Simulation summary

At the DFT-r2SCAN level, Bi3SbO8 [P-1] (remark: doubtful) shows a harmonic average of the effective mass of holes over crystal directions of 2.851 m0.

According to rVV10, NbV3O10 [Pm] has a harmonic average of the effective mass of holes over crystal directions of 2.154 m0, a G_H of 40.63 GPa, an E_Hill of 107.2 GPa, a largest normal-mode wavenumber at the simulation cell's Brillouin-zone center of 965.6 cm-1, a Hill-averaged Poisson ratio of 0.319 and an isotropic aggregate V_P of 6.442 km s⁻¹.

According to DFT-PBEsol, Au₂ZrCl₆ [P3̄m1, trigonal] (remark: doubtful) has a harmonic average of the effective mass of holes over crystal directions of 0.676 m0.

According to DFT-r2SCAN, Sc₂GeSe₄ [Fd3̄m, cubic] has a harmonic average of the effective mass of holes over crystal directions of 0.392 m0.

According to EV93, Al₃TaO₇ [C222₁, orthorhombic] (remark: doubtful) has a harmonic average of the effective mass of holes over crystal directions of 2.069 m0.

According to DFT-r2SCAN, Mg₃Zn₃S₂Te₃Se [Cm, monoclinic] has a harmonic average of the effective mass of holes over crystal directions of 0.526 m0, a largest normal-mode wavenumber at the simulation cell's Brillouin-zone center of 330.1 cm-1 and an excess enthalpy over a mechanical mixture of Cm Mg₃Zn₃S₂Te₄ and Cm Mg₃Zn₃S₂Se₄ of 17.29 meV per atom.

At the mBEEF level, Tl₂PdHgI₆ [C2/m, monoclinic] (remark: doubtful) shows a harmonic average of the effective mass of holes over crystal directions of 1.504 m0.

According to DFT-PBEsol, Ca₂MgTeS₂ [C2/c, monoclinic] has a harmonic average of the effective mass of holes over crystal directions of 0.460 m0, a G_H of 34.25 GPa, an E_Hill of 84.91 GPa, a largest normal-mode wavenumber at the simulation cell's Brillouin-zone center of 309.7 cm-1, a Hill-averaged Poisson ratio of 0.240 and an isotropic aggregate V_P of 5.382 km s⁻¹.